When RuCl2(CO)3* → RuCl(CO)3* + Cl* on Ru(0001) precovered with 9.8 H/nm² (1.02 nm² cell) is calculated with optB88-vdW//rev-vdW-DF2 (remark: the same calculation in rev-vdW-DF2 missed its lab check on clean surfaces' barriers), the activation barrier from the adsorbed reactant is 0.09 eV, the energy of the transition state relative to the gas-phase reactant is -3.47 eV and the energy of the transition state less that on the clean surface, both relative to the gas is 1.24 eV.
We ran RPBE//rev-vdW-DF2 on the elementary step CH$_{3}$OH* → CH$_{3}$* + OH* over Rh(211) in the presence of 2.8 preadsorbed CH$_{2}$CHCH$_{2}$ species per nm² (in-plane cell area 1.07 nm²) (remark: the reactant is unbound in this method, so this means little) and found that its activation barrier from the adsorbed reactant is 1.94 eV.
We ran rev-vdW-DF2 on Al–N(CH$_{3}$)$_{2}$ bond scission in Al(N(CH$_{3}$)$_{2}$)(Me-amd)* yielding Al(Me-amd)* + N(CH$_{3}$)$_{2}$* on RuAl(110) with Al/Ru termination (Me-amd: N,N'-dimethylacetamidinate) (remark: this method missed its lab check) and found that its activation barrier from the adsorbed reactant is 0.76 eV.
When the reaction Co(CO)$_{3}$(NO)* → Co(CO)$_{3}$* + NO* on the Co/Si termination of CoSi(100) precovered by CH$_{3}$ at 5.1 per nm² (in-plane cell area 1.17 nm²) is calculated with optB88-vdW//rev-vdW-DF2 (remark: the same calculation in rev-vdW-DF2 missed its lab check on clean surfaces' barriers; the surface itself rearranges; the layer rearranges into a higher form than its reference, and a lower one may exist; an adsorbed state may be short-lived; the barrier may be too high, as the path starts above the reactants' lowest state; the saddle has no imaginary mode on a rigid slab; further bonds break past the saddle), the activation barrier from the adsorbed reactant is 0.45 eV.
When the reaction Mo((CH3)3CN)2(NH3)* → Mo((CH3)3CN)2* + NH3* on Mo/N-terminated β-Mo2N(001) is calculated with RPBE//rev-vdW-DF2 (remark: the program warned about an electronic state), the activation barrier from the adsorbed reactant is 0.29 eV.
When Si(CH$_{3}$)$_{2}$(N(C(CH$_{3}$)(NCH$_{3}$))(CH$_{3}$))(ads) → Si(CH$_{3}$)(N(C(CH$_{3}$)(NCH$_{3}$))(CH$_{3}$))(ads) + CH$_{3}$(ads) on Co(0001) is calculated with rev-vdW-DF2 (remark: this method missed its lab check), the activation barrier from the adsorbed reactant is 0.66 eV.
When the reaction CH3NCH2* → CH2NCH2* + H* on Pt(111) is calculated with RPBE//rev-vdW-DF2, the activation barrier from the adsorbed reactant is 0.74 eV and the energy of the transition state relative to the gas-phase reactant is 0.28 eV.
We ran RPBE//rev-vdW-DF2 on the elementary step CH$_{2}$NH$_{2}$* + * → CH$_{2}$NH* + H* on NiAl(100) with Al termination and found that its activation barrier from the adsorbed reactant is 1.03 eV.
We ran RPBE//rev-vdW-DF2 on the reaction Ir(C2H4)2(Cp)* → Ir(C2H4)(Cp)* + C2H4* on Ir(100) and found that its activation barrier from the adsorbed reactant is 1.37 eV and its energy of the transition state relative to the gas-phase reactant is 1.46 eV.
We ran optB88-vdW//rev-vdW-DF2 on the dissociation of adsorbed Co(CO)$_{3}$(NO) into adsorbed Co(CO)$_{2}$(NO) and CO on mixed Al/Co-terminated CoAl(110) precovered with 14.3 aluminum atoms per nm² (in-plane cell area 0.91 nm²) (remark: the same calculation in rev-vdW-DF2 missed its lab check on clean surfaces' barriers; the surface itself rearranges; the layer rearranges into a lower form than its reference; an adsorbed state may be short-lived; only an estimate, as no saddle converged) and found that its activation barrier from the adsorbed reactant is 0.21 eV.
When the reaction MoBr4* → MoBr3* + Br* on Si-terminated Mo3Si(110) precovered with 14.8 H per nm² (1.35 nm² cell) is calculated with r²SCAN+rVV10//rev-vdW-DF2 (remark: the same calculation in rev-vdW-DF2 missed its lab check on clean surfaces' barriers; the layer rearranges into a higher form than its reference, and a lower one may exist; an adsorbed state may be short-lived), the activation barrier from the adsorbed reactant is 0.41 eV.
We ran RPBE//rev-vdW-DF2 on the reaction Al(Me-amd)Cl* → AlCl* + Me-amd* on Al-terminated Ni2Al3(10-11) (Me-amd: N,N'-dimethylacetamidinate) and found that its activation barrier from the adsorbed reactant is 0.54 eV.
We ran r²SCAN+rVV10//rev-vdW-DF2 on SiF$_{2}$(ads) → SiF(ads) + F(ads) on CoSi$_{2}$(110) with mixed Co/Si termination (remark: the same calculation in rev-vdW-DF2 missed its lab check) and found that its activation barrier from the adsorbed reactant is 0.78 eV and its energy of the transition state relative to the gas-phase reactant is -1.67 eV.
When the reaction SiHN(CH2CH(CH3)(O))(CH3)2* → SiN(CH2CH(CH3)(O))(CH3)2* + H* on Ni(111) is calculated with rev-vdW-DF2 (remark: this method missed its lab check), the activation barrier from the adsorbed reactant is 0.30 eV.
When the reaction MoH2Cp2* → MoH2(cyclo[CCHCHCHCH])(Cp)* + H* on Mo(321) precovered with 10.8 O per nm² (in-plane cell area 1.67 nm²) is calculated with rev-vdW-DF2 (remark: this method missed its lab check on clean surfaces' barriers; an adsorbate's ring lies on the surface, and has nearly left its metal; an adsorbed state may be short-lived; it may split as it lands; the barrier may be too low, as DFT didn't follow the whole path; the path may rise further; only an estimate, as no saddle converged), the activation barrier from the adsorbed reactant is 0.40 eV.
When SiH$_{2}$F$_{2}$(ads) → SiHF$_{2}$(ads) + H(ads) on Ti$_{5}$Si$_{3}$(0001) with mixed Si/Ti termination is calculated with rev-vdW-DF2 (remark: this method missed its lab check; the program warned about an electronic state), the activation barrier from the adsorbed reactant is 0.78 eV and the energy of the transition state relative to the gas-phase reactant is -1.57 eV.
When the decomposition of CH$_{3}$CH(CH$_{3}$)NCCH$_{3}$* into CH$_{3}$CH(CH$_{3}$)NCCH$_{2}$* and H* over Ni/Si-terminated NiSi(010) (lattice constants ordered b < a < c) is calculated with r²SCAN+rVV10//rev-vdW-DF2 (remark: the same calculation in rev-vdW-DF2 missed its lab check), the activation barrier from the adsorbed reactant is 0.92 eV.
When the reaction Al(N(CH3)2)(dmap)* → Al(dmap)* + N(CH3)2* on Al/Cu-terminated η2-CuAl(001) (axes b < c < a) (dmap: 1-dimethylamino-2-propoxide) is calculated with rev-vdW-DF2 (remark: this method missed its lab check), the activation barrier from the adsorbed reactant is 1.19 eV.
We ran r²SCAN+rVV10//rev-vdW-DF2 on dissociation of adsorbed Ti(CH$_{3}$)Cl$_{3}$ into adsorbed TiCl$_{3}$ and CH$_{3}$ on the Si-terminated (111) surface of C54 TiSi$_{2}$ carrying 8.8 Si adatoms per nm² (in-plane cell area 1.36 nm²) (remark: the same calculation in rev-vdW-DF2 missed its lab check on clean surfaces' barriers) and found that its activation barrier from the adsorbed reactant is 0.24 eV, its energy of the transition state relative to the gas-phase reactant is -0.25 eV and its energy of the transition state less that on the clean surface, both relative to the gas is 0.68 eV.
We ran rev-vdW-DF2 on surface reaction CH$_{2}$OH* → CH$_{2}$* + OH* over Al-terminated D0_23-ZrAl$_{3}$(110) (remark: this method missed its lab check) and found that its activation barrier from the adsorbed reactant is 0.74 eV.
When the reaction Hf(N(CH3)2)3(NH2)* → Hf(N(CH3)2)3(NH)* + H* on Hf/N-terminated HfN(100) is calculated with r²SCAN+rVV10//rev-vdW-DF2 (remark: the same calculation in rev-vdW-DF2 missed its lab check), the activation barrier from the adsorbed reactant is 1.30 eV.
We ran RPBE//rev-vdW-DF2 on the reaction Mo((CH3)3CN)(N(CH3)2)2* → Mo((CH3)3CN)(N(CH3)2)* + N(CH3)2* on Si-terminated Mo5Si3(110) (remark: the barrier may be too low, as DFT didn't follow the whole path; the top lies below the separated reactants or products) and found that its activation barrier from the adsorbed reactant is -0.08 eV.
We ran rev-vdW-DF2 on the CH$_{3}$NC(CH)N* → CH$_{3}$NCCH* + N* step on the (101) face of Al/Cu-terminated θ-CuAl$_{2}$ (remark: this method missed its lab check; the surface itself rearranges) and found that its activation barrier from the adsorbed reactant is 1.18 eV.
We ran rev-vdW-DF2 on the surface reaction SiBrI$_{2}$(ads) → SiI$_{2}$(ads) + Br(ads) on ScSi(010) with mixed Sc/Si termination (c < a < b) (remark: this method missed its lab check; the saddle is mainly another motion than the bond's breaking; a reactant or product has no intact minimum; further bonds break past the saddle) and found that its activation barrier from the adsorbed reactant is 0.01 eV.